First-principles data

crystal  system  theory  remark  core-level C 1s binding-energy shift (relative to C bonded to 2 H and 2 C in gaseous EtCOOH) [eV]
amorphous SiO2 with 4.1 Si-CH3 per nm²  C atom (in C3H6O2; bonded to 2 H and 2 C) of reacted EtCOOH (turned into C4H9O2 (with CH3 from the slab, on Si)), coverage 0.69 per nm²  HSE06 ΔSCF on r²SCAN+rVV10 geometries  not checked against measurements; one small patch, and a learned potential made the glass; other products may be lower  -1.48